orthorhombic FrEuMnSe3 [Cmcm] by r2SCAN+rVV10 -> g(EF) 0.60 per eV per atom